r²SCAN gives ScFePt2 (P4/mmm) an electrons per atom (filled shells, Sc 3d) of 1.9, a band centre from the Fermi level (filled shells, Sc 3d) of -3.20 eV, an electrons per atom (filled shells, Fe 3d) of 6.6, a band centre from the Fermi level (filled shells, Fe 3d) of -2.95 eV, an electrons per atom (filled shells, Pt 5d) of 9.0 and a band centre from the Fermi level (filled shells, Pt 5d) of -3.89 eV.
r²SCAN gives orthorhombic Sn3PtBa2 (Fmmm) an electrons per atom (filled shells, Sn 5p) of 3.2 and a band centre from the Fermi level (filled shells, Sn 5p) of -2.23 eV.